Calculated properties

When Rh2AgGa2 (P4/mbm) is calculated with r2SCAN meta-GGA, the reflectivity for light of wavelength 450 nm is 37 %, the reflectivity for light of wavelength 550 nm is 52 %, the reflectivity for light of wavelength 633 nm is 61 % and the reflectivity for light of wavelength 650 nm is 62 %.

We ran r2SCAN meta-GGA on Pb2RhF7 (P21/c) and found that its b-axis electron effective mass is 2.3 m_0, its electron effective mass in a direction tilted 19 degrees from the a axis is 2.7 m_0 and its electron m* at 19° relative to the a–b plane normal is 4.2 m_0.

We ran r2SCAN meta-GGA on tetragonal Ru1 Zn1 (P4/nmm) and found that its ε″ (interband, 3 eV) is 34 and its ε″ (interband, 5 eV) is 8.2.

We ran r2SCAN meta-GGA on Sr2RhAg (P4/mmm) and found that its mean atoms-in-molecules (AIM) charge on Sr is 1.25 e, its mean atoms-in-molecules (AIM) charge on Rh is -1.54 e and its mean atoms-in-molecules (AIM) charge on Ag is -0.96 e.

When monoclinic As2 Ba1 O8 Zr1 (C2/m) is calculated with r2SCAN shifted to the HSE06 gap, the refractive index for 589 nm light polarised parallel to the b-axis is 1.73, the refractive index at 589 nm for light polarized at 14° to a is 1.75 and the RI at 589 nm (18° from the c axis) is 1.78.

When orthorhombic Al1 B2 Fe6 (Immm) is calculated with r2SCAN meta-GGA, the orbital-resolved DOS at E_F for Fe 3d (eV⁻¹ per Fe atom) is 0.59, the orbital-resolved DOS at E_F for Al 3p (eV⁻¹ per Al atom) is 0.18 and the orbital-resolved DOS at E_F for B 2p (eV⁻¹ per B atom) is 0.16.

We ran r2SCAN+rVV10 on monoclinic As7 Cs2 Na1 (P2_1/c) and found that its ΔE_f is -0.5 eV atom⁻¹.

We ran r2SCAN+rVV10 on NaLiCdBr4 (Imma) and found that its absolute value of eQV_zz/h at the lithium nucleus is 0.021 MHz, its highest nuclear quadrupole resonance frequency of lithium is 0.011 MHz, its Cd-site V_zz is -4.85 ×10²¹ V/m² and its Cd quadrupolar asymmetry parameter η_Q is 0.12.

We ran r2SCAN meta-GGA on cubic Al4 Cu4 Sr3 (I-43m) and found that its mean atoms-in-molecules (AIM) charge on Sr is 1.33 e, its mean atoms-in-molecules (AIM) charge on Cu is -1.79 e and its mean atoms-in-molecules (AIM) charge on Al is 0.80 e.

We ran r2SCAN meta-GGA on jacutingaite (HgPt2Se3) and found that its ε″ (interband, 0.5 eV) is 45, its ε″ (interband, 0.75 eV) is 30, its ε″ (interband, 1 eV) is 17, its ε″ (interband, 1.25 eV) is 21, its ε″ (interband, 1.5 eV) is 17 and its ε″ (interband, 2 eV) is 19.

We ran r2SCAN+U+rVV10 on trigonal Br8 K1 Mn2 Sr1 (P-3) and found that its magnetic moment is 0.8 μB/atom.

When monoclinic Fe1 Sc3 Si3 (C2/m) is calculated with r2SCAN meta-GGA, the calculated E_gap is 0.0 eV.

When tetragonal Al2 Sn1 Ti5 (I4/mcm) is calculated with r2SCAN meta-GGA, the mean Ti Bader volume is 13.8 Å³, the mean Al Bader volume is 21.3 Å³ and the mean Sn Bader volume is 28.8 Å³.

We ran r2SCAN meta-GGA on rhombohedral Mg2 O6 Ru1 Zn1 (R3) and found that its elastic constant C15 is 2.1 GPa.

We ran r2SCAN+U+rVV10 on monoclinic Br4 Mn1 Tl2 (P2_1/m) and found that its effective hole mass parallel to b is 1.1 m_0, its hole effective mass at 18° from the normal to the ab plane is 2.6 m_0 and its valence-band hole effective mass at an angle of 18° to a is 14 m_0.

We ran r2SCAN+U+rVV10 on orthorhombic Br1 I5 Mo1 Rb2 (Fmm2) and found that its energy above the ground-state hull is 56 meV per atom, its ρ_calc is 4.68 g cm⁻³ and its energy of formation including the spin-orbit interaction is -0.997 eV atom⁻¹.

We ran r2SCAN+rVV10 on monoclinic Br6 K1 Na5 (C2/m) and found that its electron DOS mass m_de is 0.34 m_0, its effective density of states in the conduction band at 300 K is 4.9e+18 cm⁻³, its energy offset of the second conduction band from the first is 1.81 eV, its hole effective mass m_h* is 2.7 m_0, its DOS effective mass m*_DOS (holes) is 3.8 m_0 and its 300 K effective density of valence-band states N_V is 1.9e+20 cm⁻³.

When orthorhombic La2 Te1 Zn1 (Cmcm) is calculated with r2SCAN+rVV10, the ρλ along the worst axis is 324 ×10⁻¹⁶ Ω m².

We ran HSE06 hybrid DFT on RbPuCl5 (C2/c) and found that its calculated E_gap is 2.5 eV.

We ran r2SCAN meta-GGA on rhombohedral Ga2 Mg1 Pd2 Zn2 (R-3m) and found that its Ga 4p orbital occupancy per atom is 2.8 and its occupied Ga 4p band centre relative to E_F is -3.30 eV.

We ran r2SCAN meta-GGA on TaV6W5 (Immm) and found that its colour parameter L* is 79, its CIE 1976 a* coordinate is 0.00, its b* (CIELAB color) is 0.00 and its C*_ab is 0.00.

When orthorhombic Co1 Te1 Y4 (Pnma) is calculated with r2SCAN meta-GGA, the volume scaling exponent of the magnetic moment is 1.55 and the bulk modulus (K) is 54.2 GPa.

We ran r2SCAN meta-GGA on tetragonal As1 Ga1 Ru2 (P4/mmm) and found that its Ru 4d orbital occupancy per atom is 7.4, its occupied Ru 4d band centre relative to E_F is -2.76 eV, its Ga 4s orbital occupancy per atom is 1.0, its occupied Ga 4s band centre relative to E_F is -7.88 eV, its Ga 4p orbital occupancy per atom is 2.0 and its occupied Ga 4p band centre relative to E_F is -4.53 eV.

We ran r2SCAN meta-GGA on cubic Pt4 Sn4 Sr3 (I-43m) and found that its ΔE_f is -0.8 eV atom⁻¹.